With GGA-PBEsol, we obtain for the band of the bend of OH bonded to Al and Si (the higher in wavenumber of 2 such; one mode per cell) at the reacting site after the step O-SiMe3* + AlMe3 → O-AlMe2* + SiMe4 (earlier: SiMe3(NMe2) binds at O-H and loses NMe2 as HNMe2) on α-cristobalite SiO2(101) with 4.9 single silanols per nm² (1.6 nm² cell) (remark: such values missed their lab check in r2SCAN+rVV10; the product may have lower forms) a wave number (harmonic) of 1189 cm^-1.